DFT results

r2SCAN+rVV10 run on ZrTeS in #160 finished: reflectance (450 nm) = 26 %, reflectance (550 nm) = 38 %, reflectance (633 nm) = 49 %, reflectance (650 nm) = 51 %